DFT results

TlYTe2 in R-3m / DFT-LDA (remark: doubtful: the gap is so narrow that the bands may be crossed or inverted) / theoretical minimum direct energy gap 0.923 eV